First-principles data

Formula  Symmetry  Theory  Calculated lowest direct bandgap [eV]
Tl2Ti2O7  C2/m  DFT (r2SCAN)  2.25
Na2InGaGe4  Cc  hybrid DFT (HSE06)  1.10